Relaxed structures from a DFT study of interstitial H in amorphous In-Ga oxide (In:Ga = 1:2)

They can include metastable forms and reference structures, such as a clean host or a free molecule. Learned potentials proposed many of the starting structures, and made any amorphous part.

A periodic cell (Ga48HIn24O108, charge -1), relaxed in r2SCAN:
181
Lattice="12.9683 0 0 0 12.9683 0 0 0 12.9683" pbc="T T T"
O 6.644 12.603 0.025
O 6.928 4.819 0.197
In 8.719 5.937 0.181
O 10.967 10.136 0.157
In 10.479 3.097 0.501
O 10.385 7.151 0.461
Ga 4.465 2.411 0.666
In 3.693 5.785 0.7
O 3.608 11.178 0.722
O 12.182 4.915 0.82
O 9.394 12.105 0.771
Ga 8.122 0.442 0.895
O 5.407 8.873 0.936
Ga 1.286 11.675 0.851
Ga 5.059 12.316 0.996
O 1.07 9.863 1.059
Ga 12.659 1.134 1.226
Ga 0.883 4.14 1.151
Ga 7.289 8.991 1.198
O 12.432 12.241 1.208
O 1.651 0.406 1.397
Ga 7.221 3.665 1.529
O 6.089 2.199 1.575
Ga 11.705 6.555 1.586
O 9.074 4.18 1.672
O 7.811 7.216 1.668
Ga 10.948 11.225 1.718
O 10.915 1.603 1.828
O 3.054 7.543 1.85
O 3.269 2.63 2.067
O 0.503 2.652 2.174
O 2.03 5.153 2.154
O 4.845 5.259 2.328
O 6.175 11.236 2.312
Ga 4.439 8.541 2.49
O 0.05 7.344 2.557
O 4.46 0.152 2.663
Ga 2.768 0.98 2.704
O 8.327 9.478 2.686
O 8.056 0.666 2.753
Ga 0.422 9.327 2.79
O 11.625 9.797 2.925
O 10.427 6.314 3.026
Ga 1.792 6.848 3.126
Ga 8.842 7.719 3.203
O 7.028 4.173 3.315
O 10.207 11.866 3.36
O 1.253 11.021 3.498
In 8.041 11.497 3.453
In 6.173 1.434 3.607
In 3.501 4.146 3.559
Ga 6.128 5.864 3.587
In 10.177 1.034 3.67
O 5.565 7.701 3.704
O 4.082 9.921 3.704
Ga 4.948 11.594 3.735
In 9.068 4.605 3.754
Ga 0.252 2.619 4.027
O 1.616 8.522 4.022
O 12.339 1.021 4.218
O 7.94 6.425 4.318
O 2.209 0.704 4.435
O 9.898 2.936 4.509
O 4.371 2.419 4.629
O 12.371 4.121 4.628
O 2.458 5.766 4.599
Ga 11.205 6.657 4.691
O 6.362 12.47 4.689
Ga 2.363 10.067 4.755
In 10.821 10.144 4.85
O 9.941 8.074 4.87
In 0.539 12.432 4.876
O 5.05 5.204 4.999
O 1.807 3.208 5.051
H 3.981 11.887 5.125
O 8.807 10.629 5.237
O 7.077 2.27 5.278
O 12.881 6.566 5.288
In 5.237 8.634 5.533
O 9.506 0.46 5.641
Ga 0.856 4.904 5.617
Ga 2.924 1.762 5.838
O 10.135 5.55 5.793
In 5.582 3.472 6.026
Ga 8.721 6.855 6.121
O 3.284 9.134 6.091
O 12.39 9.194 6.063
Ga 3.597 5.942 6.19
O 1.485 11.118 6.216
O 11.812 11.737 6.248
In 10.927 3.547 6.259
Ga 8.221 1.5 6.448
O 7.39 8.211 6.404
Ga 0.464 7.724 6.628
Ga 7.81 9.995 6.564
O 5.999 10.327 6.591
In 5.359 12.294 6.666
Ga 10.854 0.234 6.85
O 4.78 7.143 6.941
O 11.863 1.766 6.992
O 1.842 6.312 6.963
O 4.382 1.137 7.058
O 3.773 4.271 7.074
O 7.67 5.757 7.22
O 1.717 1.155 7.287
O 9.147 2.832 7.32
O 0.074 4.102 7.253
Ga 12.966 10.531 7.341
O 7.238 0.317 7.537
Ga 2.948 9.723 7.773
O 3.628 11.434 7.946
Ga 0.393 2.311 8.045
O 6.145 3.238 7.996
O 9.634 7.722 7.975
O 1.231 8.985 8.041
O 12.503 6.893 8.124
In 6.491 7.228 8.142
O 8.709 10.512 8.088
In 8.017 4.152 8.442
Ga 2.352 12.71 8.414
O 9.974 12.935 8.47
Ga 4.599 4.466 8.716
In 1.15 5.309 8.709
O 11.788 9.736 8.737
Ga 10.785 6.541 8.773
Ga 9.998 9.378 8.762
Ga 8.165 12.197 8.759
O 10.068 4.88 8.933
O 0.793 11.712 8.877
In 5.187 1.469 9.039
O 3.988 8.962 9.16
O 6.193 11.723 9.234
O 1.391 3.285 9.431
O 5.782 5.742 9.362
Ga 0.022 8.325 9.489
O 12.533 1.436 9.617
O 3.12 5.392 9.598
O 6.731 8.767 9.587
Ga 5.389 10.105 9.603
O 3.341 0.413 9.872
Ga 10.883 0.65 9.925
O 4.529 3.157 10.007
O 1.196 6.995 10.253
O 9.82 2.111 10.449
O 11.494 7.159 10.427
In 3.351 7.325 10.413
O 7.646 3.836 10.47
Ga 10.411 3.922 10.458
O 6.585 1.111 10.566
O 12.26 4.156 10.613
O 9.588 9.255 10.591
Ga 0.121 11.447 10.613
O 8.363 12.14 10.639
O 11.368 12.114 10.893
Ga 0.208 2.499 11.008
O 0.173 9.582 11.021
Ga 7.999 2.176 11.145
In 2.876 3.722 11.065
Ga 7.858 8.527 11.057
Ga 6.52 12.257 11.149
In 6.181 5.26 11.342
O 7.833 6.76 11.384
O 5.288 10.683 11.385
Ga 2.732 0.437 11.643
In 12.854 5.806 11.723
O 1.839 2.037 11.796
O 4.552 6.535 11.916
O 2.929 8.816 11.929
In 9.605 11.127 11.928
O 1.432 12.035 11.879
In 11.127 8.46 12.036
O 9.953 4.542 12.078
O 1.62 4.788 12.469
Ga 1.194 8.885 12.488
O 7.871 9.616 12.536
O 12.24 2.124 12.604
O 4.297 3.925 12.652
Ga 4.289 9.811 12.697
O 4.168 0.758 12.81
O -0.001 7.541 12.83
O 8.47 1.997 12.921

A periodic cell (Ga48HIn24O108, charge -1), relaxed in HSE06:
181
Lattice="12.9683 0 0 0 12.9683 0 0 0 12.9683" pbc="T T T"
O 6.628 12.612 0.004
O 10.971 10.138 0.141
O 6.911 4.843 0.194
In 8.732 5.925 0.196
In 10.402 3.042 0.481
O 10.399 7.139 0.452
Ga 4.439 2.406 0.697
In 3.739 5.776 0.724
O 3.642 11.17 0.706
O 9.387 12.091 0.749
O 12.197 4.947 0.809
Ga 1.226 11.699 0.829
Ga 8.111 0.42 0.883
O 5.431 8.871 0.951
O 1.069 9.887 1.046
Ga 5.062 12.315 0.994
Ga 12.642 1.161 1.224
Ga 0.878 4.165 1.151
Ga 7.315 8.975 1.188
O 12.4 12.267 1.192
O 1.626 0.4 1.425
O 6.073 2.232 1.604
Ga 7.147 3.733 1.569
Ga 11.709 6.556 1.593
O 9.031 4.165 1.665
O 7.847 7.214 1.669
Ga 10.934 11.23 1.707
O 10.904 1.616 1.839
O 3.097 7.524 1.867
O 3.259 2.611 2.107
O 2.05 5.156 2.142
O 0.487 2.674 2.167
O 6.186 11.255 2.313
O 4.864 5.229 2.357
O 0.069 7.356 2.534
Ga 4.463 8.544 2.502
O 4.461 0.148 2.665
O 8.045 0.652 2.737
Ga 2.764 0.956 2.719
O 8.313 9.472 2.693
Ga 0.433 9.333 2.78
O 11.64 9.823 2.926
O 10.438 6.3 3.031
Ga 1.806 6.848 3.119
Ga 8.835 7.723 3.221
O 10.19 11.869 3.343
O 7.038 4.201 3.355
O 1.253 11.014 3.504
In 8.039 11.491 3.453
In 6.176 1.415 3.609
In 3.492 4.134 3.572
Ga 6.118 5.861 3.642
In 10.171 1.029 3.665
In 9.077 4.611 3.734
O 5.562 7.693 3.733
O 4.098 9.921 3.71
Ga 4.958 11.593 3.731
Ga 0.245 2.619 4.018
O 1.63 8.525 4.004
O 12.341 1.019 4.214
O 7.951 6.429 4.332
O 2.204 0.687 4.448
O 9.888 2.939 4.486
O 12.363 4.109 4.643
O 2.451 5.752 4.599
O 4.356 2.411 4.651
Ga 11.2 6.643 4.701
O 6.364 12.468 4.686
Ga 2.364 10.066 4.757
In 10.827 10.137 4.841
O 9.951 8.069 4.859
In 0.532 12.422 4.858
O 1.797 3.199 5.039
O 5.037 5.179 5.025
H 3.993 11.884 5.135
O 8.822 10.619 5.227
O 7.049 2.252 5.286
O 12.877 6.563 5.289
In 5.232 8.648 5.541
O 9.519 0.479 5.634
Ga 0.85 4.898 5.617
Ga 2.91 1.752 5.84
O 10.134 5.54 5.796
In 5.556 3.443 6.046
Ga 8.726 6.847 6.133
O 3.292 9.152 6.096
O 12.389 9.193 6.058
In 10.912 3.527 6.232
Ga 3.593 5.935 6.196
O 1.474 11.121 6.202
O 11.813 11.74 6.234
Ga 8.213 1.489 6.441
O 7.402 8.207 6.417
Ga 0.453 7.72 6.633
Ga 7.826 9.987 6.556
O 6.02 10.331 6.558
In 5.365 12.289 6.666
Ga 10.863 0.239 6.841
O 4.786 7.146 6.922
O 11.86 1.78 6.995
O 1.845 6.324 6.958
O 4.385 1.12 7.077
O 3.771 4.28 7.098
O 7.684 5.762 7.247
O 1.729 1.183 7.31
O 9.131 2.837 7.298
O 0.098 4.112 7.254
Ga 0.002 10.531 7.328
O 7.253 0.284 7.516
Ga 2.952 9.722 7.782
O 3.619 11.436 7.939
O 6.135 3.242 8.004
O 9.666 7.719 7.969
O 1.232 8.992 8.033
Ga 0.394 2.335 8.052
O 12.513 6.89 8.131
In 6.483 7.217 8.128
O 8.727 10.502 8.076
In 8.018 4.142 8.436
Ga 2.357 12.716 8.414
O 9.981 12.94 8.457
Ga 4.596 4.472 8.736
In 1.173 5.324 8.7
O 11.799 9.736 8.727
Ga 8.173 12.182 8.748
Ga 10.798 6.538 8.783
Ga 10.014 9.371 8.756
O 0.795 11.727 8.868
O 10.053 4.893 8.958
In 5.154 1.482 9.052
O 3.991 8.954 9.168
O 6.209 11.683 9.228
O 1.369 3.323 9.45
O 5.776 5.752 9.365
Ga 0.031 8.332 9.488
O 12.523 1.469 9.617
O 3.123 5.404 9.614
O 6.742 8.733 9.586
Ga 5.41 10.073 9.613
O 3.34 0.406 9.881
Ga 10.883 0.666 9.907
O 4.501 3.157 10.012
O 1.206 7.003 10.245
O 9.81 2.12 10.423
O 11.507 7.178 10.426
In 3.351 7.323 10.434
O 6.587 1.089 10.526
O 7.624 3.829 10.456
Ga 10.404 3.928 10.469
O 12.239 4.176 10.643
O 9.602 9.255 10.584
Ga 0.123 11.458 10.595
O 8.369 12.123 10.627
O 11.372 12.128 10.872
Ga 0.189 2.524 11.018
Ga 7.881 8.525 11.049
O 0.2 9.602 11.003
Ga 7.988 2.167 11.118
In 2.865 3.732 11.08
Ga 6.529 12.24 11.13
In 6.223 5.311 11.331
O 7.861 6.764 11.402
O 5.317 10.654 11.383
Ga 2.724 0.451 11.646
In 12.871 5.823 11.726
O 1.822 2.042 11.782
O 4.555 6.517 11.923
O 2.945 8.809 11.944
In 9.627 11.134 11.908
O 1.418 12.055 11.877
In 11.13 8.455 12.042
O 9.913 4.507 12.091
O 1.598 4.778 12.457
Ga 1.202 8.911 12.474
O 7.891 9.599 12.531
O 12.206 2.126 12.602
O 4.251 3.913 12.689
Ga 4.315 9.801 12.701
O 4.146 0.767 12.829
O 0.009 7.568 12.803
O 8.48 1.942 12.877

A periodic cell (Ga48HIn24O108, charge -1), relaxed in r2SCAN:
181
Lattice="12.9683 0 0 0 12.9683 0 0 0 12.9683" pbc="T T T"
O 6.619 12.563 0.099
O 11.039 10.14 0.172
O 6.902 4.827 0.264
In 8.644 6.005 0.278
O 10.356 7.16 0.526
Ga 4.542 2.458 0.643
In 10.39 3.097 0.563
O 3.616 11.142 0.64
In 3.707 5.769 0.669
Ga 4.906 12.411 0.745
O 12.215 4.911 0.828
Ga 1.15 11.659 0.838
Ga 8.131 0.41 0.949
O 5.363 8.796 0.908
O 9.372 12.034 0.873
Ga 0.914 4.119 1.128
O 1.059 9.846 1.067
O 1.663 0.365 1.331
Ga 12.602 1.152 1.259
O 12.377 12.261 1.297
Ga 7.249 9.198 1.355
O 6.111 2.236 1.646
Ga 11.717 6.539 1.592
Ga 7.141 3.767 1.69
O 9.004 4.207 1.782
O 7.698 7.29 1.766
O 3.036 7.491 1.837
Ga 10.925 11.155 1.79
O 10.898 1.649 1.91
O 3.349 2.586 2.061
O 0.557 2.623 2.166
O 2.075 5.096 2.154
O 4.9 5.252 2.31
O 6.463 10.798 2.308
O 4.554 0.019 2.536
Ga 4.386 8.54 2.463
Ga 2.839 0.913 2.569
O 0.069 7.313 2.566
O 8.697 9.487 2.63
O 8.076 0.622 2.794
Ga 0.421 9.294 2.806
O 11.625 9.748 2.971
O 10.442 6.343 3.055
Ga 1.8 6.812 3.126
Ga 8.921 7.734 3.185
O 7.003 4.25 3.506
O 1.201 11 3.504
Ga 5.137 11.4 3.478
In 8.168 11.438 3.501
O 10.298 11.878 3.466
In 3.543 4.123 3.552
Ga 6.152 6.013 3.56
O 3.983 9.983 3.598
In 10.168 1.044 3.745
In 6.178 1.315 3.656
O 5.51 7.791 3.744
In 9.09 4.651 3.854
Ga 0.285 2.643 4.018
O 1.648 8.503 4.015
O 12.395 1.046 4.226
O 2.346 0.576 4.346
O 7.956 6.518 4.346
O 9.952 2.959 4.536
O 12.415 4.143 4.607
O 2.45 5.725 4.597
O 6.361 12.318 4.55
O 4.481 2.499 4.683
Ga 11.222 6.666 4.729
H 3.038 12.901 4.675
Ga 2.352 10.07 4.75
In 10.822 10.118 4.911
In 0.475 12.402 4.865
O 1.85 3.161 5.05
O 5.046 5.333 4.998
O 9.978 8.074 4.962
O 7.193 2.159 5.253
O 12.9 6.576 5.306
O 8.801 10.602 5.327
Ga 0.873 4.908 5.613
In 5.252 8.591 5.648
O 9.517 0.47 5.733
In 5.93 3.665 5.787
O 10.137 5.55 5.798
O 3.287 9.147 6.105
O 12.432 9.209 6.084
Ga 3.144 2.232 6.229
Ga 3.583 5.89 6.195
Ga 8.738 6.954 6.153
O 1.486 11.156 6.204
In 4.591 12.052 6.231
In 10.975 3.565 6.282
O 11.809 11.731 6.271
O 7.35 8.277 6.479
Ga 8.28 1.55 6.568
Ga 7.7 10.104 6.643
Ga 0.46 7.724 6.655
O 5.882 10.367 6.704
Ga 10.882 0.226 6.919
O 11.883 1.763 7.02
O 3.683 4.084 6.973
O 1.856 6.297 6.966
O 4.736 7.074 7.032
O 4.398 1.051 7.102
O 0.083 4.107 7.248
O 7.67 5.794 7.179
O 9.188 2.959 7.325
O 1.781 1.271 7.37
Ga 0 10.55 7.373
O 6.179 3.328 7.811
Ga 2.938 9.644 7.83
O 7.372 0.629 7.885
O 9.621 7.75 7.996
Ga 0.38 2.319 8.095
O 12.491 6.882 8.135
O 1.217 8.964 8.072
O 3.519 11.371 8.061
In 6.486 7.215 8.205
O 8.668 10.565 8.152
In 8.004 4.222 8.475
Ga 2.313 12.748 8.486
O 10.052 12.904 8.541
Ga 4.656 4.339 8.616
In 1.164 5.318 8.713
Ga 10.77 6.572 8.807
Ga 9.96 9.411 8.8
O 11.763 9.73 8.755
Ga 8.207 12.26 8.85
In 5.469 1.324 8.894
O 0.714 11.74 8.864
O 10.006 4.951 9.041
O 4.03 8.919 9.172
O 5.863 5.611 9.337
O 6.232 11.783 9.307
O 1.334 3.34 9.481
O 3.199 5.339 9.517
Ga 0.001 8.312 9.514
O 6.727 8.777 9.625
Ga 5.399 10.154 9.562
O 12.542 1.447 9.673
O 4.499 2.963 9.803
O 3.266 0.351 9.947
Ga 10.897 0.667 10.004
O 1.218 6.954 10.241
O 11.512 7.181 10.446
In 3.373 7.273 10.392
O 9.824 2.132 10.482
O 7.64 3.793 10.494
Ga 10.341 3.967 10.55
O 9.561 9.255 10.634
Ga 0.069 11.424 10.605
O 6.54 1.125 10.719
O 12.195 4.171 10.687
O 8.402 12.197 10.735
In 2.939 3.634 10.972
O 0.182 9.564 11.016
O 11.351 12.118 10.963
Ga 0.158 2.539 11.067
Ga 7.809 8.555 11.138
Ga 8.012 2.136 11.186
Ga 6.543 12.247 11.188
In 6.209 5.235 11.362
O 7.813 6.774 11.431
O 5.307 10.656 11.381
Ga 2.612 0.444 11.645
In 12.915 5.803 11.732
O 1.794 2.08 11.836
O 4.578 6.517 11.893
O 2.917 8.763 11.914
O 1.333 12.029 11.899
In 9.607 11.108 11.996
In 11.095 8.439 12.07
O 9.865 4.561 12.177
O 1.688 4.779 12.456
Ga 1.192 8.876 12.489
O 12.173 2.12 12.645
O 4.361 3.913 12.558
O 7.872 9.643 12.613
Ga 4.308 9.741 12.657
O 4.109 0.845 12.757
O 12.956 7.534 12.839
O 8.521 1.922 12.947

A periodic cell (Ga48HIn24O108, charge -1), relaxed in HSE06:
181
Lattice="12.9683 0 0 0 12.9683 0 0 0 12.9683" pbc="T T T"
O 6.6 12.565 0.081
O 6.878 4.849 0.227
O 11.047 10.143 0.153
In 8.646 5.99 0.299
O 10.373 7.137 0.514
In 10.255 3.053 0.581
O 3.647 11.114 0.64
Ga 4.511 2.438 0.676
In 3.802 5.741 0.697
Ga 4.893 12.405 0.725
O 12.263 4.951 0.824
Ga 1.075 11.678 0.82
Ga 8.12 0.378 0.933
O 5.392 8.785 0.912
O 9.369 12.015 0.852
O 1.053 9.867 1.049
Ga 0.938 4.136 1.125
Ga 12.562 1.192 1.249
O 1.648 0.354 1.323
Ga 7.288 9.2 1.342
O 12.336 12.296 1.301
Ga 11.737 6.545 1.593
O 6.079 2.296 1.695
Ga 6.909 3.95 1.785
O 8.879 4.236 1.791
O 7.736 7.31 1.753
Ga 10.908 11.149 1.784
O 10.872 1.68 1.931
O 3.136 7.43 1.878
O 3.332 2.553 2.1
O 2.151 5.08 2.134
O 0.543 2.639 2.156
O 5.044 5.147 2.315
O 6.488 10.764 2.316
O 4.562 0.003 2.522
O 0.116 7.316 2.532
Ga 4.437 8.548 2.476
Ga 2.833 0.868 2.561
O 8.735 9.489 2.624
O 8.075 0.599 2.769
Ga 0.44 9.293 2.792
O 11.645 9.762 2.972
O 10.461 6.347 3.053
Ga 1.836 6.808 3.119
Ga 8.939 7.737 3.179
O 1.205 10.987 3.498
Ga 5.155 11.397 3.468
In 8.173 11.424 3.503
O 10.287 11.876 3.457
In 6.2 1.29 3.642
In 3.54 4.088 3.572
O 4.015 9.975 3.611
In 10.164 1.031 3.748
O 7.013 4.254 3.653
Ga 6.162 6.019 3.686
In 9.103 4.642 3.838
O 5.509 7.777 3.787
Ga 0.295 2.63 4.013
O 1.679 8.505 3.987
O 12.396 1.04 4.225
O 2.312 0.555 4.319
O 7.973 6.537 4.346
O 9.947 2.949 4.521
O 6.386 12.305 4.516
O 12.418 4.121 4.615
O 2.444 5.704 4.59
O 4.471 2.492 4.707
Ga 11.218 6.649 4.737
Ga 2.358 10.072 4.748
H 3.01 12.919 4.681
In 0.464 12.383 4.834
In 10.826 10.106 4.901
O 5.011 5.303 5.026
O 9.99 8.063 4.963
O 1.849 3.153 5.054
O 7.168 2.098 5.271
O 12.898 6.57 5.303
O 8.816 10.586 5.318
Ga 0.866 4.898 5.616
O 9.534 0.475 5.736
In 5.239 8.626 5.66
In 5.934 3.628 5.772
O 10.13 5.53 5.779
O 3.282 9.16 6.114
O 12.428 9.204 6.076
Ga 3.569 5.887 6.204
Ga 8.751 6.962 6.155
O 1.468 11.152 6.179
In 4.554 12.062 6.226
Ga 3.145 2.256 6.273
In 10.976 3.543 6.255
O 11.809 11.727 6.254
O 7.353 8.279 6.483
Ga 8.289 1.535 6.572
Ga 7.707 10.102 6.633
Ga 0.444 7.72 6.66
O 5.896 10.385 6.662
Ga 10.899 0.223 6.916
O 11.884 1.769 7.028
O 3.659 4.091 7
O 1.849 6.299 6.96
O 4.742 7.081 7.005
O 4.395 1.061 7.131
O 0.087 4.114 7.249
O 7.696 5.811 7.197
O 9.186 2.967 7.3
O 1.788 1.302 7.4
Ga 0.003 10.551 7.356
O 6.178 3.362 7.8
Ga 2.933 9.653 7.839
O 7.387 0.638 7.906
O 9.649 7.751 7.986
Ga 0.377 2.342 8.11
O 12.495 6.878 8.14
O 1.214 8.967 8.062
O 8.682 10.564 8.136
O 3.493 11.383 8.052
In 6.482 7.212 8.18
In 8.025 4.223 8.457
Ga 2.306 12.763 8.5
O 10.055 12.911 8.532
Ga 4.646 4.355 8.627
In 1.175 5.33 8.709
O 11.77 9.734 8.739
Ga 10.777 6.575 8.821
Ga 9.972 9.411 8.788
O 0.702 11.757 8.846
Ga 8.211 12.249 8.849
In 5.494 1.376 8.874
O 9.994 4.967 9.076
O 4.026 8.918 9.179
O 5.846 5.637 9.326
O 6.257 11.734 9.306
O 1.315 3.377 9.497
O 3.196 5.351 9.528
Ga 0.006 8.321 9.51
O 6.733 8.739 9.625
Ga 5.419 10.118 9.583
O 12.525 1.486 9.682
O 4.487 2.973 9.803
O 3.227 0.342 9.975
Ga 10.889 0.687 9.992
O 1.223 6.961 10.231
O 11.521 7.208 10.442
In 3.369 7.268 10.412
O 9.808 2.148 10.456
O 7.616 3.789 10.46
Ga 10.34 3.974 10.573
O 9.574 9.26 10.622
Ga 0.062 11.435 10.58
O 6.54 1.107 10.684
O 12.179 4.2 10.717
O 8.405 12.188 10.729
O 11.348 12.131 10.94
In 2.929 3.636 10.981
O 0.211 9.586 10.986
Ga 0.126 2.565 11.091
Ga 7.836 8.554 11.127
Ga 7.998 2.135 11.157
Ga 6.548 12.233 11.169
In 6.259 5.293 11.326
O 7.856 6.78 11.439
O 5.325 10.631 11.385
Ga 2.575 0.455 11.659
In 12.94 5.818 11.744
O 1.764 2.091 11.834
O 4.584 6.493 11.891
O 2.929 8.746 11.933
O 1.298 12.039 11.899
In 9.629 11.116 11.976
In 11.088 8.431 12.078
O 9.828 4.525 12.203
O 1.675 4.767 12.438
Ga 1.194 8.908 12.465
O 12.108 2.128 12.642
O 4.309 3.889 12.603
O 7.894 9.639 12.598
Ga 4.33 9.72 12.663
O 4.08 0.843 12.771
O 12.961 7.567 12.808
O 8.52 1.855 12.896
